1. 4H-silicon carbide, C–P complex (C(i)–P(C)), 4H polytype, charge +1, C1 symmetry: HSE06 at r2SCAN's lattice C–C bond length at the defect 1.487 Å